Q: What does DFT (r2SCAN) give for Pd₂ZnAl in #225?
A: The formation energy from the elements is -0.7 eV atom⁻¹.